DFT results

compound; space group; case; functional; surface energy γ [J m⁻²]
Pd₇InAs₂; No. 139; (116)-oriented surface; r2SCAN+rVV10; 1.37
In₅Te; No. 2; (02-1)-oriented surface; r2SCAN+rVV10; 0.51
alpha-CF4; C2/c; (10-1) surface; r2SCAN+rVV10; 0.09
HfNb₂Mo; No. 71; (015)-oriented surface; r²SCAN; 2.40